DFT results

MgAl2O4 glass, reaction Al-O + HF → Al-F + H-O of one molecule with one Al-O bond, at one 1.84 Å bond picked for a low transition state, with the attacked Al bonded to 5 O, and the leaving O to 2 Al and 1 Mg at angles of 94° and 141° to the bond, with the molecule beside it, before it reacts
functional: r²SCAN+rVV10
remark: a learned potential made the glass
distance from the attacked Al to the leaving O: 1.84 Å
distance from the attacked Al to the molecule's F: 3.12 Å
distance from the molecule's F to the transferred H: 0.97 Å
distance from the leaving O to the transferred H: 3.18 Å

polar orthorhombic hafnia (space group Pca21, No. 29), scandium-on-hafnium substitution neighboring a hydrogen interstitial, in its lowest form at each charge
functional: HSE06
remark: not checked against measurements
lowest principal value of the elastic dipole (positive if it expands the crystal) (charge -2, Fermi level at the valence band top): -1.1 eV
middle principal value of the elastic dipole (positive if it expands the crystal) (charge -2, Fermi level at the valence band top): 8.1 eV
highest principal value of the elastic dipole (positive if it expands the crystal) (charge -2, Fermi level at the valence band top): 12.4 eV

In2O3 in the amorphous phase, O atom (bonded to 4 In; 3.28 Å from the defect) at an O vacancy (charge +2; the missing O was bonded to 4 In; nearest metals In at 2.1 Å, In at 2.3 Å, In at 2.6 Å, In at 2.7 Å and In at 3.3 Å)
functional: HSE06 on r²SCAN geometries
remark: such values missed their lab check; a learned potential made the glass
quadrupole coupling C_Q of ¹⁷O: 1.19 MHz

ordered Hf0.5Zr0.5O2 (space group Pc, No. 7), nitrogen-on-oxygen substitution neighboring a titanium-on-hafnium substitution, polar orthorhombic phase, Hf and Zr in alternate (001) planes, charge 0, spin 1/2, on the O site with 2 Hf and 1 Zr at a mean 2.11 Å, about C1 symmetry, nucleus: O with 2 Zr at 2.03 to 2.15 Å and 1 Hf at 2.14 Å, 2.88 Å from the atom with the most spin
functional: HSE06
remark: this charge is never the stable one
isotropic ¹⁷O hyperfine coupling a: -6.82 MHz
axial ¹⁷O hyperfine coupling b (A∥ = a + 2b): -3.07 MHz
quadrupole coupling eQVzz/h of ¹⁷O: 1.88 MHz
field-gradient asymmetry η: 0.83
net spin on the atom (in its Voronoi cell): 0.017 electrons
net s spin on the atom (in its PAW sphere): 0.001 electrons

amorphous indium aluminum zinc oxide (In:Al:Zn = 3:1:2 in atomic ratio) with interstitial hydrogen, 154-atom sample no. 2
functional: DD-PBE0 + transition-state theory with r²SCAN prefactors
remark: a learned potential made the glass; the activation energy is too high, to judge by measurements on In-Ga-Zn oxides
log10 of the defect's diffusivity in cm²/s (charge +1, at 100 °C): -19.2
log10 of the defect's diffusivity in cm²/s (charge +1, at 200 °C): -15.3
log10 of the defect's diffusivity in cm²/s (charge +1, at 300 °C): -12.8
log10 of the defect's diffusivity in cm²/s (charge +1, at 400 °C): -11.1

diamond-cubic Ge (space group Fd-3m), Hg on Ge's site, at the measured lattice, charge -1, spin 1/2, about Cs symmetry, nucleus: Ge with 3 Ge at 2.42 to 2.45 Å and 1 Hg at 2.51 Å, 4.1 Å from the atom with the most spin, mean of 2 alike
functional: DD-PBE0 on HSE06 geometries
remark: probably depends on the cell's size; sensitive to the k-mesh; the isotropic part lacks core polarization
isotropic ⁷³Ge hyperfine coupling a: -4.23 MHz
axial ⁷³Ge hyperfine coupling b (A∥ = a + 2b): -2.04 MHz

zinc blende gallium(III) phosphide, niobium-on-gallium substitution, charge +1, spin 1/2, about D2d symmetry, nucleus: Nb with 4 P at 2.42 Å, part of the defect and with the most spin
functional: PBEsol on HSE06 geometries
remark: transition-metal guests' couplings missed their lab check; the orbital term is left out, and may be large
axial ⁹³Nb hyperfine coupling b (A∥ = a + 2b): -62.7 MHz

V2N (divanadium nitride) (space group P-31m, No. 162), vacancy-mediated migration of beryllium, on V's site, paired with a vacancy of V
functional: optB86b-vdW on r²SCAN geometries
remark: not checked against measurements; a structure wasn't relaxed in its final electronic state
solute-vacancy binding energy (positive if they attract): 0.39 eV

wurtzite gallium(III) nitride, arsenic-on-nitrogen substitution neighboring an arsenic-on-nitrogen substitution, charge +1, spin 1/2, about Cs symmetry, nucleus: Ga with 4 N at 1.93 to 1.95 Å, 5.05 Å from the atom with the most spin, mean of 2 alike
functional: DD-PBE0 on HSE06 geometries
quadrupole coupling eQVzz/h of ⁶⁹Ga: -5.88 MHz
net spin on the atom (in its Voronoi cell): 0.005 electrons

In-substituted ZnSe (F-43m, Zn-site dopant fraction 6.25%, dopant concentration 1.4×10²¹ cm⁻³), periodic array of neutral dopants, at the undoped r2SCAN lattice, no spin-orbit coupling
functional: TASK on r²SCAN geometries
remark: not checked against measurements; its carriers are neither clearly free nor bound; the conduction band edge is ill-defined
shift on doping of the lowest level into which the conduction band edge splits (majority spin): -0.687 eV
spectral weight of the lowest level into which the conduction band edge splits (majority spin): 58 %
shift on doping of the second-lowest level into which the conduction band edge splits (majority spin): 0.484 eV
spectral weight of the second-lowest level into which the conduction band edge splits (majority spin): 41 %

the reaction Al(N(CH3)2)2(acac)* → Al(N(CH3)2)(acac)* + N(CH3)2* on Al/Cu-terminated θ-CuAl2(101), acac: acetylacetonate
functional: RPBE//rev-vdW-DF2
activation barrier from the adsorbed reactant: 0.03 eV
energy of the transition state relative to the gas-phase reactant: -0.19 eV

HiPr-amd adsorbed on Al/Cu-terminated η2-CuAl(001) (axes b < c < a), HiPr-amd: N,N'-diisopropylacetamidine
functional: rev-vdW-DF2
zero-point energy change on adsorption: 0.02 eV
net Bader charge on the adsorbate: -1.57 e
work function change on adsorption (one adsorbate per 1.48 nm²): -0.57 eV
highest harmonic wavenumber of the adsorbate: 3219 cm-1

ZnO (space group P63mc), wurtzite structure, in compression along [2-1-10], other stresses relaxed
functional: r²SCAN
strain energy (at 0.8% compressive strain): 0.3 meV/atom
strain energy (at 2% compressive strain): 1.8 meV/atom
strain energy (at 4% compressive strain): 7.3 meV/atom
strain energy (at 6% compressive strain): 16.9 meV/atom
strain energy (at 8% compressive strain): 31.1 meV/atom
strain energy (at 10% compressive strain): 50.4 meV/atom

m-zirconium dioxide, cadmium-on-zirconium substitution, net spin 1 μB at charge -1 and 0 μB at charge -2
functional: HSE06
remark: one charge is never the lowest (negative U)
transition level above valence band (-1/-2): 1.07 eV
transition level below conduction band (-1/-2): 4.22 eV

reduced-density amorphous InGaZnO4 (ρ = 5.24 g cm⁻³), Zn atom (with a share of the trapped electrons; neighbours O at 2.01, 2.02 and 2.03 Å; nearest metal Zn at 2.56 Å; 1.86 Å from the defect) at an O vacancy with one H 3.7 Å away (charge -1; as H on metal; the missing O was bonded to 1 In and 2 Zn; the metals nearest to the vacant site are In at 1.7 Å, Zn at 1.8 Å, Zn at 1.9 Å, Zn at 2.5 Å and Zn at 3.2 Å)
functional: r²SCAN ΔSCF
remark: not checked against measurements; a learned potential made the glass; metals trap two of the electrons, and in HSE06 such forms are almost never as stable as charge +1; without the cell's charged background, about 0.2 eV higher per unit of positive charge
core-level Zn 2p binding-energy shift (relative to its element's mean in the defect-free film): 0.14 eV

(0001)-oriented hexagonal La2O3 with a hydroxylated surface carrying 10.0 OH sites per nm², C atom (in C3H8AlO2; bonded to H, O and 2 C) of the adsorbed product of the step O-AlMe(OiPr)* + H2O → O-Al(OH)(OiPr)* + CH4 (earlier: AlMe2(OiPr) monomer binds at O-H and loses Me as CH4), coverage 0.83 per nm²
functional: HSE06 ΔSCF on r²SCAN+rVV10 geometries
remark: its lab check passed, but had no case like this; one of several forms of this termination; the surface is metastable, as it has a lower form; the product may have lower forms; a little less sure, as it converged slowly
core-level C 1s binding energy (from the vacuum level of the adsorbate-free surface, calibrated to one measured line): 290.53 eV

rutile SnO2(110) after hydroxylation to 4.7 terminal and 4.7 bridging OH per nm² and Br exchange of 2.3 OH per nm², reaction OH(surface) + 1/2 Br2(g) → Br(surface) + 1/2 O2(g) + 1/2 H2(g), 1.29 nm² cell
functional: rev-vdW-DF2//r²SCAN+rVV10
remark: not checked against measurements; sensitive to the slab's thickness
mean reaction energy (from zero up to this coverage): 1.57 eV

reaction Ir(MeCp)* + O* → Ir* + cyclo[C(CH3)CH(O)CHCHCH]* on Ir(100)
functional: RPBE//rev-vdW-DF2
remark: this method puts whole depositions too far uphill
reaction energy (each species adsorbed separately): 1.39 eV

H interstitial near the o-HfO2(100)/a-SiO2 interface, 6.4 Å into the amorphous SiO2 from interface 1, bonded to 1 O at charge +1, bonded to 1 Si at charge -1
functional: TASK
remark: one site in one model; its depth differs with its charge; the same calculation in HSE06 missed its lab check
transition level above valence band of orthorhombic HfO2 (+1/-1): 3.51 eV

amorphous ternary oxide containing indium and zinc in a mole ratio of 5 to 1, Zn atom (bonded to 4 O at 1.93 to 1.99 Å), defect-free, quenched sample 3
functional: HSE06 on r²SCAN geometries
remark: such values missed their lab check; a learned potential made the glass
quadrupole coupling C_Q of ⁶⁷Zn: 19.2 MHz

clean Co(0001), surface Co atom (bonded to H and 9 Co; level with the adsorbate-free surface's top heavy atom; one of 3 alike) beside reacted HI (split into I (on Co) and H (on Co)), coverage 1.19 per nm²
functional: r²SCAN ΔSCF on r²SCAN+rVV10 geometries
remark: its lab check passed, but had no case like this; other products may be lower; about the mean of a spin-split line
core-level Co 2p3/2 binding-energy shift (relative to the substrate's own line): -0.06 eV
initial-state part of the Co 2p3/2 shift (relative to the substrate's own line): -0.09 eV
final-state (screening) part of the Co 2p3/2 shift (relative to the substrate's own line): 0.03 eV

β-silicon nitride (space group P63/m, No. 176), palladium-on-silicon substitution, charge 0, spin 1, about C1 symmetry, nucleus: N with 2 Si at 1.69 Å and 1 Pd at 1.95 Å, 1.95 Å from the atom with the most spin
functional: PBEsol on HSE06 geometries
remark: the ground state is unsure
isotropic ¹⁴N hyperfine coupling a: 3.60 MHz
axial ¹⁴N hyperfine coupling b (A∥ = a + 2b): 4.24 MHz
net spin on the atom (in its Voronoi cell): 0.168 electrons

amorphous ternary oxide containing gallium and zinc in a mole ratio of 2 to 1, O atom (bonded to 3 Ga; 2.48 Å from the defect) at an O vacancy (charge 0; the missing O was bonded to 3 Ga; nearest metals Ga at 1.4 Å, Ga at 2.2 Å, Ga at 2.8 Å, Zn at 3.3 Å and Ga at 3.3 Å)
functional: r²SCAN
remark: not checked against measurements; a learned potential made the glass; with the core hole its sign may differ
initial-state O 1s binding-energy shift (relative to its element's mean in the defect-free film): 0.87 eV
initial-state O 1s binding-energy shift (relative to the same atom without the defect): 0.50 eV

3C-silicon carbide, vacancy on the carbon sublattice neighboring a hydrogen interstitial, 3C polytype, charge +3, nearly C3v symmetry, atom: the defect's H, with 2 Si as neighbours
functional: r²SCAN
remark: the H fills the vacancy
on-site force constant (stiffest axis, with all other atoms held): 2.68 eV/Å²
on-site force constant (middle axis, with all other atoms held): 1.68 eV/Å²
on-site force constant (softest axis, with all other atoms held): 1.44 eV/Å²
harmonic zero-point energy with H less that with D: 38 meV